Simulation summary

We ran r2SCAN meta-GGA on HgAl2SiSb4 (I-42m) and found that its calculated density is 5.36 g/cc, its energy above the lowest-energy combination of other phases is 59 meV atom⁻¹ and its E_coh is 2.89 eV atom⁻¹.
When CsHfO2F (P4/mmm) is calculated with r2SCAN+rVV10, the V/N is 15.3 Å³/atom.
We ran phonons alone in r2SCAN, at 300 K on LiCu2Zn2Al7 (P4/mmm) (spin-orbit: if heavy) and found that its r2SCAN electron-phonon resistivity at 300 K, SOC-corrected where applicable is 7.74 μΩ-cm and its electron mean free path λ at 300 K (r2SCAN, with any SOC correction) is 11.9 nm.
When MgCdZn2Te4 (Cm) (carriers: both) is calculated with HSE06 with spin-orbit coupling where it matters, averaged at 300 K, over all directions, the average hole effective mass (HSE06) is 0.52 m_e.
When InMoO3 (R3c) is calculated with r2SCAN+U, the incompressibility is 187 GPa.
We ran isotropic Eliashberg theory in PBEsol, with spin-orbit coupling on KBi3 (Pm-3m) and found that its superconducting transition temperature from isotropic Eliashberg theory including spin-orbit coupling is 8.9 K.
When the (11-1) Ca4LaBiTa2O12 surface (P1) is calculated with r2SCAN meta-GGA, the surface energy γ is 1.20 J/m2.
We ran r2SCAN meta-GGA on the (111) Hf2Ni surface (Fd-3m) (NM calculation) and found that its surface energy γ is 2.08 J/m2.